Computed values

At the r2SCAN level, BTe (No. 12) shows a formation energy from the elements of 0.10 eV atom⁻¹.
At the r2SCAN+rVV10 level, MgZnO2 (R-3m) shows a formation energy from the elements of -2.31 eV atom⁻¹.